Computed values

Q: What does PBEsol give for the (100) surface of Ni5O8 (C2/m) (4.5 Å film) (remark: not the ground state)?
A: The largest spin moment on one atom is 1.199 μB.

Task: estimate the HSE06 result for a (001)-oriented surface of NaCrF6 (Fm-3m, cubic) (4.1 Å film).
Answer: largest spin moment on one atom 0.900 μB

Q: What does r2SCAN give for a substitutional nitrogen impurity at the oxygen site (site 4 of 4) in Na4CoO4 (P-1, triclinic) (1 in 16) (remark: not the ground state)?
A: The largest spin moment on one atom is 3.067 μB.

Q: What does r2SCAN+rVV10 give for FrMnBr3 (P63/mmc) (remark: not the ground state)?
A: The largest spin moment on one atom is 4.589 μB.